When cubic CsPbF3 is calculated with diffusion Monte Carlo on cohesion (with LDA's fixed nodes), the cohesive energy E_coh from diffusion quantum Monte Carlo is 3.92 eV/atom.
When Mo2MnRu4Sn (P4/mmm) is calculated with DFT (r2SCAN), the site magnetic moment (max.) is 3.93 μB, the Js is 0.50 T, the Fermi-level spin polarization magnitude is 13 % and the energy by which FM order is favored over the best competing order is 29.3 meV per magnetic atom.
When monoclinic NaY(CO3)2 (P2, #3) is calculated with DFT (r2SCAN), the calculated VBM–CBM gap is 5.56 eV.
We ran r²SCAN+U on trigonal Mn2UO6 (P-31m, #162) and found that its ΔHf is -2.47 eV/atom.